## baddeleyite-type HfO$_{2}$, $\mathrm{Ru_{Hf}}$, total magnetic moment 3 μB for q = +1 and 2 μB for q = 0
HISS results
remark: the host also self-traps holes; such values missed their lab check
vertical emission energy for radiative hole capture at charge state 0: 1.16 eV
vertical optical ionization energy, hole to the valence band, initial charge state +1: 2.93 eV